DFT results

Calculations on KCrS2O8 in P-3 with MACE-MPA-0 (machine-learned potential) yield an elastic stiffness coefficient c44 of 18.09 GPa, a Poisson's ratio from the Hill-averaged bulk and shear moduli of 0.199, a longitudinal sound speed in the polycrystalline material of 5.010 km/s, a polycrystalline transverse sound velocity of 3.071 km/s and an elastic Debye temperature θD of 416.0 K.
Calculations on PdPtNi6 in P-6m2 (no spin) with BLYP (remark: doubtful: it includes the strain energy of another functional's geometry) yield a relative energy E_rel (FM-initialized state taken as zero) of 73.39 meV per Ni atom.
With PET-OMat-S (machine-learned potential), we obtain for Cr6CSe2 in C2/m a V/N of 12.5 Å³ per atom.
With DFT-HSE06, we obtain for CuSnSb2 in I-42d (at 4.5 GPa) an average DOS within approximately ±0.2 eV of the Fermi level of 0.426 states/eV per atom.